Simulation summary

RPBE on rescaled r2SCAN geometries predicts that a free-standing (11-20) nanofilm (thickness 1.13 nm) of hexagonal MoP [P-6m2, no. 187] (7 atomic planes, ordered array of 5.6 Cl adatoms per nm² on the upper surface) (remark: functionals differ widely on its moments) has a largest atomic magnetic moment of 0.30 μB, a lowest atomic magnetic moment (negative if opposed to the largest) of 0.00 μB and a net sum of the atomic magnetic moments (per 15-atom cell) of 0.50 μB.
transition-state theory on rev-vdW-DF2//r2SCAN+rVV10 predicts that the reaction InCH3(g) + H* → InH(CH3)* (insertion in a surface bond) at a surface N atom on H-covered AlN(000-1) (H on three top atoms in four, 1.00 nm² cell) (remark: not checked against measurements) has a log10 of the rate of crossing the barrier in s⁻¹ (from the gas at 1 Torr, per free site, 1100 °C) of 1.3, a log10 of the rate of crossing the barrier in s⁻¹ (from the gas at 1 Torr, per free site, 1350 °C) of 1.6, a log10 of the rate of crossing the barrier in s⁻¹ (from the gas at 1 Torr, per free site, 1600 °C) of 1.9, a log10 of the rate constant of crossing the barrier in s⁻¹ (from the adsorbed state, 1100 °C) of 8.3, a log10 of the rate constant of crossing the barrier in s⁻¹ (from the adsorbed state, 1350 °C) of 9.1 and a log10 of the rate constant of crossing the barrier in s⁻¹ (from the adsorbed state, 1600 °C) of 9.7.
r2SCAN ΔSCF gives an O atom (neighbours Zn at 1.96 Å (which has 3 O), Zn at 2.05 Å (5 O), In at 2.13 Å (6 O), In at 2.28 Å (5 O); 2.53 Å from the defect) at an O vacancy with one H 3.0 Å away (charge -1; as H on metal; the missing O was bonded to 1 Ga and 2 Zn; the metals nearest to the vacant site are Ga at 1.6 Å, Zn at 1.7 Å, Zn at 2.0 Å, Zn at 3.0 Å and Zn at 3.2 Å) in amorphous In-Ga-Zn oxide (In:Ga:Zn = 5:1:3) (remark: not checked against measurements; a learned potential made the glass; it may ionize in a larger cell; metals trap two of the electrons, and in HSE06 such forms are almost never as stable as charge +1; without the cell's charged background, about 0.2 eV higher per unit of positive charge) a core-level O 1s binding-energy shift (relative to its element's mean in the defect-free film) of -0.60 eV.
LAK with a full core hole on r2SCAN geometries gives an O atom (neighbours Zn at 2.07 Å (which has 4 O), In at 2.12 Å (5 O), In at 2.14 Å (6 O), In at 2.15 Å (5 O)) in a-In-Zn-O (cation ratio In:Zn = 2:1) (defect-free, melt-quenched sample 4, broadened by 1 eV, energy scale aligned to the experimental peak of ZnO) (remark: such values missed their lab check; a learned potential made the glass) an onset of the O K-edge absorption (where the cross-section reaches 0.25 Mb) of 531.54 eV, a centroid of the O K-edge absorption (over 528 to 548 eV) of 538.38 eV, a peak energy of the O K-edge absorption (1st of 2 peaks) of 532.8 eV and a peak energy of the O K-edge absorption (2nd of 2 peaks) of 538.0 eV.
r2SCAN on r2SCAN+rVV10 geometries predicts that an I atom (in H2ISi; bonded to Si) of reacted SiH2I2 (split into FH2ISi (with F from the slab, with no bond to the surface) and I (on Si)) on F-terminated Si(100)-(2×1) (one F per dimer atom) (surface coverage 0.85 nm⁻²) (remark: other products may be lower) has a Bader charge of I (ground state) of -0.54 e, a Bader charge of I (with the core hole, counting its charge) of 0.16 e and an adsorbate's gain of Bader electrons with the core hole (which overstates the charge transfer) of 0.14.
DFT-HSE06 gives interstitial H near the SiO2/Ge(001) interface (depth of 1.0 Å in amorphous SiO2 from interface 2, 1 O neighbor(s) in charge state +1, 1 O neighbor(s) in charge state -1) (remark: one site in one model; the H stays a proton, with its electrons on the stack's own atoms; this method missed its lab check) a transition level above valence band of Ge (+1/0) of 0.43 eV, a transition level below conduction band of Ge (+1/0) of 0.23 eV, a transition level above valence band of amorphous SiO2 (+1/0) of 4.17 eV and a transition level below conduction band of amorphous SiO2 (+1/0) of 3.30 eV.
DFT-HSE06 gives the (Al(Si) + F(i)) complex in 4H-SiC (4H polytype, charge -1, spin 1/2, on the hexagonal site of Si, about C1 symmetry, nucleus: C with 4 Si at 1.87 to 1.89 Å, 2.81 Å from the atom with the most spin) (remark: this charge is never the stable one) a principal ¹³C hyperfine value (smallest in size) of 17.9 MHz, a principal ¹³C hyperfine value (middle in size) of 18.2 MHz, a principal ¹³C hyperfine value (largest in size) of 36.4 MHz and a core-polarization part of the isotropic ¹³C hyperfine coupling of -6.21 MHz.
DD-r2SCAN predicts that the point defect V(S) in zinc-blende ZnS [F-43m, no. 216] (net magnetization 0 μB (q = +2), 1 μB (q = +1)) (remark: one charge is never the lowest (negative U)) has a mass-weighted displacement ΔQ between the charge states (+2/+1) of 7.25 amu^½ Å and a largest displacement of an atom between the charge states (+2/+1) of 0.44 Å.